Computed values

Compound, Space group, System, Functional, Ionization energy [eV]
AlP, No. 136, "(001) face, 11.7 Å slab", HSE06, 6.10